Computed values

We ran HISS on vacant O site near the boundary between non-crystalline SiO2 and non-crystalline InGaZnO4 (model 2) (2.1 Å from interface 2 on the amorphous InGaZnO4 side) (remark: one site in one model; a metastable level in HSE06; the glass itself may hold the carrier; the same calculation in HSE06 missed its lab check) and found that its transition level above valence band of amorphous InGaZnO4 (+1/0) is 3.11 eV. When N replacing O near the interface of an amorphous Al2O3 layer on amorphous InGaZnO4 (0.2 Å from interface 1 on the amorphous InGaZnO4 side) is calculated with HISS (remark: one site in one model; a metastable level in HSE06; the same calculation in HSE06 missed its lab check), the transition level above valence band of amorphous InGaZnO4 (+1/0) is 2.41 eV.